Computed values

compound  space group  functional  result
phenakite (beryllium silicate)  -  an optimally tuned hybrid (PBE-based)  excess of the minimum direct energy gap over Eg as predicted by the optimally tuned hybrid 0.06 eV; tuned SR EXX fraction 37.6 %; spatial spread of the Wannier orbital on which the hybrid functional is tuned 0.79 Å²
CsSb2Se4  P-1  an optimally tuned hybrid (PBE-based, with a spin-orbit correction)  excess of the minimum direct energy gap over Eg as predicted by the optimally tuned hybrid 0.37 eV